First-principles data

Formula	System	Method	Remark	Quadrupole coupling eQVzz/h of ⁶⁹Ga [MHz]	Net spin on the atom (in its Voronoi cell) [electrons]
beta-gallium oxide	nitrogen–vacancy complex (N_O–V_Ga), charge +3, spin 1/2, on the Ga site with 4 O at a mean 1.84 Å and the O site with 3 Ga at a mean 1.91 Å, about Cs symmetry, nucleus: Ga with 5 O at 1.89 to 2.04 Å, 3.22 Å from the atom with the most spin	PBEsol on HSE06 geometries	-	16.1	0.003
hexagonal gallium nitride	phosphorus–hydrogen complex (P_N–H_i), charge 0, spin 1/2, about Cs symmetry, nucleus: Ga with 4 N at 1.95 to 1.97 Å and 1 H at 2.22 Å, 2.22 Å from the atom with the most spin, mean of 2 alike	r2SCAN on HSE06 geometries	this charge is never the stable one	4.75	0.007